According to r²SCAN+rVV10, CCoY in No. 131 has a volume of 15.2 Å³/atom.